formula & space group & case & theory & result \\
\hline
Cs-La-Bi compound CsLa$_6$Bi$_3$ & I4/mmm & (0 0 1) surface & DFT-PBE & E$_{vac}$ − E$_F$ 1.86 eV \\
Th$_2$AsTe$_2$ & Cmcm & - & DFT-r2SCAN & ρ$_{calc}$ 8.30 g/cc; E$_{coh}$ 5.25 eV atom⁻¹; D(E$_F$) 0.283 per eV per atom \\